Calculations on ScPb2TaO6 (Pmm2) (-1% uniaxial strain along [001]) with GGA-PBE yield a calculated direct gap Eg,dir of 2.797 eV. With r²SCAN, we obtain for Zr3Si3N8 (No. 174) (constrained to the Ge3Si3N8 lattice) a calculated direct gap Eg,dir of 1.445 eV.